formula  space group  system  method  result  measured
monoclinic Ti2IrPtSi4  Pm  [010]–[100] shear strain: +1.5%  PBEsol  avg. NN distance rNN 2.393 Å; shortest Ir nearest-neighbour distance 2.397 Å; maximum distance from Ir to its first-shell neighbors 2.594 Å  -
orthorhombic Zr2VRu3Si3  Amm2  ε = -4.5% along [100], all other strain components zero  PBEsol  avg. NN distance rNN 2.468 Å; shortest Zr nearest-neighbour distance 2.689 Å; maximum distance from Zr to its first-shell neighbors 2.931 Å  -
orthorhombic Fe2Ge3Si  Fmm2  [001]–[010] shear strain: +1.5%  PBEsol  avg. NN distance rNN 2.460 Å; shortest Ge nearest-neighbour distance 2.471 Å; maximum distance from Ge to its first-shell neighbors 3.134 Å  -
tetragonal LaRh2Ge2  I4/mmm  keeping the LaNi2Ge2 lattice  PBEsol  avg. NN distance rNN 2.568 Å; mean Rh-site bond distance (CN = 4) 2.415 Å  -
BiRuO3  R3c  +3% biaxial strain in the (0001) plane, other dimensions held  PBEsol  avg. NN distance rNN 2.145 Å; shortest Ru nearest-neighbour distance 2.073 Å; maximum distance from Ru to its first-shell neighbors 2.097 Å  -
GaGe  I-4m2  on the lattice of SnGe  PBEsol  avg. NN distance rNN 2.819 Å; mean Ga-site bond distance (CN = 6) 2.898 Å  -
tetragonal GaAlBi2  P-4m2  ε = +2% along [001], all other strain components zero  PBE  avg. NN distance rNN 2.808 Å; shortest Bi nearest-neighbour distance 2.807 Å; maximum distance from Bi to its first-shell neighbors 2.812 Å  -
tetragonal NiW  P4/mmm  [100]–[001] shear strain: +3.6%  PBEsol  avg. NN distance rNN 2.596 Å; shortest Ni nearest-neighbour distance 2.596 Å; maximum distance from Ni to its first-shell neighbors 2.663 Å  -
cubic pyrochlore scandium pyrogermanate  -  under biaxial strain of +1.6% in the (111) plane, other dimensions fixed  PBEsol  avg. NN distance rNN 1.952 Å; shortest Ge nearest-neighbour distance 1.886 Å; maximum distance from Ge to its first-shell neighbors 1.909 Å  -
FeB-type titanium monosilicide  -  [010]–[100] shear strain: +3.6%  PBE  avg. NN distance rNN 2.466 Å; shortest Ti nearest-neighbour distance 2.538 Å; maximum distance from Ti to its first-shell neighbors 2.768 Å  -
SnPtS2Se2  -  sheet, ε_biax = +1.6% in plane  PBE  avg. NN distance rNN 2.506 Å; separation of the outermost nuclei along the surface normal 3.073 Å; shortest Sn nearest-neighbour distance 2.618 Å; maximum distance from Sn to its first-shell neighbors 2.723 Å  -
tetragonal Y3Al2  P42/mnm  ε = +2.4% along [001], all other strain components zero  PBE  avg. NN distance rNN 3.013 Å; shortest Y nearest-neighbour distance 3.088 Å; maximum distance from Y to its first-shell neighbors 3.945 Å  -
orthorhombic tin(II) bromide  Pnma  under biaxial strain of -3.6% in the (001) plane, other dimensions fixed  rev-vdW-DF2  avg. NN distance rNN 2.900 Å; shortest Br nearest-neighbour distance 2.883 Å; maximum distance from Br to its first-shell neighbors 2.934 Å  -
cubic indium nitride  Fm-3m  keeping the YN lattice  r²SCAN  avg. NN distance rNN 2.448 Å; mean In-site bond distance (CN = 6) 2.448 Å  -
Sc2PtCdZn2  Amm2  +1.2% shear strain between [100] and [010]  PBEsol  avg. NN distance rNN 2.680 Å; shortest Zn nearest-neighbour distance 2.556 Å; maximum distance from Zn to its first-shell neighbors 3.149 Å  -
monoclinic In6PAs2Sb3  Cm  under biaxial strain of +1% in the (100) plane, other dimensions fixed  r²SCAN  avg. NN distance rNN 2.789 Å; shortest In nearest-neighbour distance 2.654 Å; maximum distance from In to its first-shell neighbors 3.270 Å  -
trigonal Ga5AlN4As2  P3m1  [0001]–[1-100] shear strain: +1.5%  PBEsol  avg. NN distance rNN 2.020 Å; shortest As nearest-neighbour distance 2.330 Å; maximum distance from As to its first-shell neighbors 2.491 Å  -
Mn2FeTe3  R-3c  +3% biaxial strain in the (0001) plane, other dimensions held  PBEsol  avg. NN distance rNN 2.646 Å; shortest Te nearest-neighbour distance 2.732 Å; maximum distance from Te to its first-shell neighbors 2.812 Å  -
cubic Fe7Mo  Im-3m  keeping the Fe7Co lattice  PBEsol  avg. NN distance rNN 2.419 Å; mean Mo-site bond distance (CN = 8) 2.419 Å  -
hexagonal gallium telluride  P63/mmc  keeping the GaSe lattice  PBE+D3(BJ)  avg. NN distance rNN 2.478 Å; mean Te-site bond distance (CN = 3) 2.584 Å  -
fcc copper  -  -  PBEsol  avg. NN distance rNN 2.522 Å; unit-cell parameter a 3.567 Å; mean Cu-site bond distance (CN = 12) 2.522 Å  a = 3.61 Å (cubic)
monoclinic RuIrCo2  C2/m  ε = +1.6% along [010], all other strain components zero  PBE  avg. NN distance rNN 2.583 Å; shortest Co nearest-neighbour distance 2.578 Å; maximum distance from Co to its first-shell neighbors 2.687 Å  -
orthorhombic Ta2AsP  Imm2  under biaxial strain of -2.25% in the (001) plane, other dimensions fixed  PBE  avg. NN distance rNN 2.521 Å; shortest As nearest-neighbour distance 2.568 Å; maximum distance from As to its first-shell neighbors 2.588 Å  -
cubic PbAl2SnO6  Fm-3m  keeping the PbTi2SnO6 lattice  PBEsol  avg. NN distance rNN 2.118 Å; mean Al-site bond distance (CN = 6) 1.956 Å  -